{"compound": "monoclinic Y2Ba2O5", "space_group": "P21/c", "system": "on the lattice of Ba2Bi2O5", "method": "PBEsol", "remark": "doubtful: a control may not isolate what it is meant to, or may not be quite as described", "median optical excitation energy [eV]": 7.377}
{"compound": "monoclinic SbInO3", "space_group": "Cm", "method": "DSH", "remark": "doubtful: the result may have an error that comes from the set-up or the analysis", "median optical excitation energy [eV]": 10.04}